Calculated properties

Formula & Symmetry & Theory & Rb 4p PDOS per atom integrated over occupied states & Occupied Rb 4p band center relative to the valence band maximum [eV] & K 3p PDOS per atom integrated over occupied states & Occupied K 3p band center relative to the valence band maximum [eV] & In 5s PDOS per atom integrated over occupied states & Occupied In 5s band center relative to the valence band maximum [eV] \\
\hline
monoclinic Rb3K2InI6 & C2/m & r2SCAN+rVV10 & 6.0 & -10.37 & 6.0 & -13.21 & 2.0 & -2.42 \\